Computed values

- Ge(100)-(2×1), with one H on each dimer atom, band of the symmetric Hf-N stretch of N bonded to two C and Hf (mixed with the rock of CH3 bonded to N; symmetric N-C stretch of CH3 bonded to N; one mode per cell) at the reacting site after the step Ge-H* + Hf(NMe2)4 → Ge-Hf(NMe2)3* + HNMe2, 1.3 nm² cell: r2SCAN+rVV10 (remark: not checked against measurements; the product may have lower forms) absolute IR intensity A per cell (E-field perpendicular to the surface) 2.6 km/mol
- α-cristobalite SiO2(101) surface with 4.9 single silanol groups per nm², band of the Hf-N stretch of N bonded to two C and Hf (mixed with the N-C stretch of CH2 bonded to C and N; the 2nd highest in wavenumber of 3 such; one mode per cell) at the reacting site after the step O-H* + Hf(NEtMe)4 → O-Hf(NEtMe)3* + HNEtMe, 1.6 nm² cell: rev-vdW-DF2 (remark: not checked against measurements; the product may have lower forms) absolute IR intensity A per cell (E-field perpendicular to the surface) 1.9 km/mol
- GaN(10-10) passivated with one OH group on every outermost Ga and one H atom on every outermost N, band of the Ga-O stretch of OH bonded to Ga (mixed with the antisymmetric Ga-N stretch of NH bonded to three Ga; 6 modes per cell), 1.0 nm² cell: GGA-PBEsol (remark: not checked against measurements) absolute IR intensity A per cell (E-field perpendicular to the surface) 110 km/mol
- Si(100)-(2×1):H with one H bonded to each Si of every dimer, band of the bend of CH bonded to two C (mixed with the C-C stretch of CH bonded to two C; the highest in wavenumber of 9 such; one mode per cell) at the reacting site after the step Si-H* + SiPh(OMe)3 → Si-SiPh(OMe)2* + MeOH, 1.2 nm² cell: rev-vdW-DF2 (remark: not checked against measurements; the product may have lower forms) absolute IR intensity A per cell (E-field perpendicular to the surface) 0.1 km/mol